When h-BN (P63/mmc) (+0.5% uniaxial strain along [11-20]) is calculated with r2SCAN+rVV10, the strain energy per atom is 0.557 meV atom⁻¹ and the uniaxial normal stress (compression negative) is 4.410 GPa.

We ran MACE-MPA-0 (machine-learned potential) on the strontium calcium oxide SrCaO2 (I4_1/amd) (uniaxial [110] strain of -3%) and found that its strain energy per atom is 7.312 meV atom⁻¹ and its uniaxial normal stress (compression negative) is -5.063 GPa.

We ran PBEsol on Rb2TeS2 (Cmc2_1) ((001) in-plane biaxial strain of +3%, no out-of-plane cell relaxation) and found that its strain energy per atom is 7.594 meV atom⁻¹ and its mean in-plane stress (negative in compression) is 1.212 GPa.

We ran PBEsol on the lithium thallium gallium telluride Li2TlGaTe4 (I-4) (uniaxial [001] strain of +1%) and found that its strain energy per atom is 0.189 meV atom⁻¹ and its uniaxial normal stress (compression negative) is 0.197 GPa.

We ran SevenNet-l3i5 (machine-learned potential) on Ga4Al3P3Sb4 (R3m) (+6.75% shear strain between [0001] and [1-100]) and found that its strain energy per atom is 9.009 meV atom⁻¹ and its shear stress component is 1.658 GPa.

We ran r2SCAN+SOC on the lanthanum scandium tantalum oxide LaScTa2O8 (C2) ((100) biaxial strain, ε = -2%) and found that its strain energy per atom is 9.837 meV atom⁻¹ and its mean in-plane stress (negative in compression) is -6.597 GPa.

We ran AM05 on VIr2Zn (P4/mmm) (+2% biaxial strain in the (001) plane) (remark: doubtful) and found that its strain energy per atom is 8.449 meV atom⁻¹.

When rhombohedral aluminum carbide (uniaxial [1-100] strain of -0.5%) is calculated with LDA, the strain energy per atom is 0.276 meV atom⁻¹ and the uniaxial normal stress (compression negative) is -1.478 GPa.

We ran r2SCAN on ZnTiF6 (zinc hexafluorotitanate) (Fm-3m) ((001) biaxial strain, ε = -3%) and found that its strain energy per atom is 21.64 meV atom⁻¹ and its mean in-plane stress (negative in compression) is -8.665 GPa.

When Hg4Zn2S3Se3 (P3m1) ((0001) in-plane biaxial strain of -2.25%, no out-of-plane cell relaxation) is calculated with Stillinger-Weber (force field), the strain energy per atom is 12.18 meV atom⁻¹ and the mean in-plane stress (negative in compression) is -3.576 GPa.

When the potassium indium bromide K3InBr4 (I4/mmm) ((001) biaxial strain, ε = +2.4%) is calculated with PBEsol, the strain energy per atom is 4.902 meV atom⁻¹ and the mean in-plane stress (negative in compression) is 0.871 GPa.

We ran r2SCAN on rocksalt hafnium nitride (sheared by +5.4% between the [110] and [001] axes) (remark: doubtful) and found that its strain energy per atom is 12.37 meV atom⁻¹.

When 2H-BaNiO3 (P63/mmc) (-1% uniaxial strain along [0001]) is calculated with OFR2, the strain energy per atom is 1.080 meV atom⁻¹ and the uniaxial normal stress (compression negative) is -2.521 GPa.

We ran r2SCAN+rVV10+SOC on SnPtS2Te2 (P2/m) (uniaxial [100] strain of -1.2%) and found that its strain energy per atom is 0.272 meV atom⁻¹ and its uniaxial normal stress (compression negative) is -0.231 GPa.

We ran TM on B4PAsSb2 (I-42m) ((001) biaxial strain, ε = +3%) and found that its strain energy per atom is 20.63 meV atom⁻¹ and its mean in-plane stress (negative in compression) is 7.091 GPa.

When CsRbTeF6 (P3) ((0001) biaxial strain, ε = +0.5%) is calculated with r2SCAN+SOC, the strain energy per atom is 0.123 meV atom⁻¹ and the mean in-plane stress (negative in compression) is 0.211 GPa.